DFT results

1. the gas-phase ion-pair formation e⁻ + Si(vinyl)3 → Si(vinyl)2⁺ + C2H3⁻ + e⁻: r2SCAN-D4//ωB97X-D3(BJ) (remark: not checked against measurements) 0 K thermochemical threshold energy 10.10 eV